{"formula": "vanadium niobium oxide VNbO4", "sg": "No. 113", "case": "(100) face, 7.1 Å film", "xc": "RPBE", "calculated energy band gap [eV]": 0.0}
{"formula": "BaBiO2Cl", "sg": "No. 63", "case": "(100) face, 5.8 Å film", "xc": "PBE", "CBM depth below vacuum [eV]": 3.6}
{"formula": "Cd-Al compound CdAl4", "sg": "No. 166", "xc": "PBE", "minimum optical phonon frequency ω_min at the Γ point (imaginary modes negative) [1/cm]": 24.62}
{"formula": "ordered NaBr0.5Cl0.5", "sg": "No. 123", "case": "(110) face, 5.8 Å film", "xc": "PBE+D3", "CBM depth below vacuum [eV]": 2.1}
{"formula": "tin silicide SnSi2", "sg": "No. 12", "case": "neutral Cu interstitial (Cu(i)), 36-atom cell, Sn-rich", "xc": "r2SCAN", "E_f [eV]": 1.5}
{"formula": "ordered Sn0.5Ge0.5Sb2Te2.5S1.5", "sg": "No. 8", "xc": "LDA", "formation energy [eV/atom]": -0.2}
{"formula": "Mn-Fe-Ni compound MnFeNi2", "sg": "No. 119", "case": "(100) face, 7.1 Å film", "xc": "LDA", "remark": "doubtful: it includes the strain energy of another functional's geometry", "surface energy σ [J m⁻²]": 3.0}
{"formula": "cadmium oxide", "case": "(110)-oriented slab, about 14 Å thick, with Ni for the outermost Cd", "xc": "LDA", "net magnetization [μB/atom]": 0.1}
{"formula": "Nb2Se3SBr4", "sg": "No. 8", "xc": "rev-vdW-DF2", "remark": "doubtful: it includes the strain energy of another functional's geometry", "formation energy [eV/atom]": -1.0}
{"formula": "ordered In0.5Al0.5N", "sg": "No. 31", "case": "neutral interstitial In (In(i)), 32-atom cell, from the pure elements", "xc": "RPBE", "remark": "doubtful: it includes the strain energy of another functional's geometry", "E_f [eV]": 8.2}
{"formula": "lithium beryllium arsenide LiBeAs", "sg": "No. 129", "case": "Ge replacing As (Ge(As)), 1 in 8", "xc": "r2SCAN", "remark": "doubtful: it includes the strain energy of another functional's geometry", "energy of substitution [eV]": 1.6}
{"formula": "Rh-Co compound RhCo4", "sg": "No. 87", "case": "(110) face, 11.9 Å film", "xc": "PBEsol", "mean nearest-neighbour distance [Å]": 2.410, "film thickness (nucleus to nucleus) [Å]": 10.81, "closest atom–atom distance [Å]": 2.351}
{"formula": "ordered Mg0.5Zn0.5SiO3", "sg": "No. 146", "case": "neutral F interstitial (F(i)), 40-atom cell", "xc": "r2SCAN", "net spin magnetization integrated over the cell [Bohr magnetons]": 1, "max. atomic spin moment ms [Bohr magnetons]": 0.547}
{"formula": "Sc-Cd-In compound Sc6CdIn", "sg": "No. 187", "case": "neutral interstitial Cd (Cd(i)), 24-atom cell, from the pure elements", "xc": "r2SCAN", "remark": "doubtful: it includes the strain energy of another functional's geometry", "E_f [eV]": 2.3}
{"formula": "KCaCO3F", "sg": "P-6m2", "case": "(11-20) surface, 10.3 Å film", "xc": "LDA", "VBM depth below vacuum [eV]": 6.0}
{"formula": "PtNiGeSi", "sg": "Pmc21", "case": "(010) surface, 11.8 Å film", "xc": "LDA", "remark": "doubtful: it includes the strain energy of another functional's geometry", "surface energy σ [J m⁻²]": 2.2}
{"formula": "PdTa2S4Se2", "case": "As replacing Se (As(Se)) (10-fold site) in a sheet, 16.7% As", "xc": "r2SCAN", "remark": "doubtful", "WF [eV]": 5.3}
{"formula": "Co-Ni compound CoNi3", "sg": "No. 139", "xc": "PBEsol", "a [Å]": 3.452, "unit-cell parameter c [Å]": 6.959}
{"formula": "iron cobalt boride FeCoB2", "case": "(010)-oriented slab, about 8 Å thick (on the ordered crystal's own axes)", "xc": "PBEsol", "WF [eV]": 4.8}
{"formula": "ferroelectric orthorhombic zirconia", "xc": "PBE", "calculated energy band gap [eV]": 3.9, "measured": "ZrO2 (phase not stated): band gap = 5.8 eV (gate oxide)"}
{"formula": "Ag2O", "case": "(111) film, about 11 Å thick", "xc": "HSE06+D3(BJ)", "VBM depth below vacuum [eV]": 5.7}
{"formula": "lithium phosphide LiP5", "sg": "No. 33", "case": "(100) face, 15.8 Å film", "xc": "PBE", "remark": "doubtful: the cells may differ in a second way, such as a distortion that only some of them made, so their differences needn't come from the stated change", "surface energy σ [J m⁻²]": 0.6}
{"formula": "nickel monosilicide", "case": "(100)-oriented slab, about 10 Å thick", "xc": "PBE", "electronic density of states near the Fermi level (within about 0.2 eV) [states/eV per atom]": 0.421}
{"formula": "ordered MoTe1.5S0.5", "sg": "No. 8", "case": "isolated sheet, 3 layers", "xc": "LDA", "remark": "doubtful", "VBM depth below vacuum [eV]": 4.2}